DFT results

r²SCAN+rVV10 predicts that the band of the Hf-O stretch of O bonded to C and Hf (mixed with the bend of OH bonded to Hf and Si; one mode per cell) at the reacting site after the step O-HfCl3* + MeOH → O-HfCl2(OMe)* + HCl (earlier: HfCl4 binds at O-H and loses Cl as HCl) on OH-terminated α-cristobalite SiO2(101) with 4.9 single Si-OH groups per nm² (cell covering 1.6 square nanometres) (remark: such values missed their lab check in r2SCAN+rVV10; the product may have lower forms; less sure, as it couples to atoms that were held) has a harmonic wavenumber of 501 cm-1 and a harmonic wavenumber with D in place of H of 474 cm-1.